## tetragonal V-Re-Os-Al compound V3Re2Os2Al(100) (I4/mmm)
DFT (r2SCAN) results
work function: 4.94 eV

## rhombohedral UN (uranium nitride) (R-3m), (10-11) facet
r2SCAN+rVV10 results
surface energy: 2.36 J/m2

## rhombohedral Hf-W-Ru compound Hf2W3Ru (R-3m)
DFT (r2SCAN) results
energy of formation: -0.21 eV/atom

## tetragonal ZnBeSnSiN4 (I-4), Zn-site Li (Li_Zn)
the study of a defect (r2SCAN, against HSE06's band edges, with one trapped carrier's self-interaction removed) results
defect's formation energy in mid-gap, under the growth that favours it: 1.02 eV

## monoclinic iridium palladium arsenide IrPdAs4 (P2_1/c)
r2SCAN+rVV10 results
calculated band gap: 0.00 eV

## Sr3(BO3)2 (R-3c)
hybrid DFT (HSE06) results
calculated band gap: 6.21 eV

## In2SiO4F2 (Pnma)
DFT (r2SCAN) results
energy of formation: -2.54 eV/atom

## KNaCaSnO4 (I-4)
hybrid DFT (HSE06) results
net moment: 0.00 μB/atom

## tetragonal potassium mercury telluride K16Hg5Te8(118) (P4/mmm)
r2SCAN+rVV10 results
surface energy: 0.31 J/m2

## rhombohedral Ta-Co-Zn compound Ta3Co4Zn (R-3m)
DFT (r2SCAN) results
volume: 13.7 Å³/atom

## chalcopyrite copper gallium telluride (I-42d)
hybrid DFT (HSE06) results
energy of formation: -0.43 eV/atom
measured: formation enthalpy = -168.2 kJ/mol, or -0.4358 eV/atom

## cubic rubidium potassium bismuth selenide RbK2BiSe3 (P2_13), H interstitial (H_i)
the study of a defect (r2SCAN+rVV10, against HSE06's band edges) results
formation energy of interstitial H⁺ at the valence-band top: 0.09 eV
defect's formation energy in mid-gap, under the growth that favours it: 1.58 eV